Crystal; Symmetry; System; Functional; Result
CaAu2Al; No. 166; Mössbauer hyperfine parameters of 197Au; r2SCAN; "quadrupole splitting (Au) 2.41 mm/s; field gradient Vzz (Au) 22.7 ×10²¹ V/m²; field gradient's asymmetry (Au) 0.00"
CaPtP; No. 26; conduction electrons; HSE06 + SOC; highest power factor over relaxation time (with a coefficient of at least 100 microvolt per K, 900 K) 29 ×10¹⁰ W/(m K² s)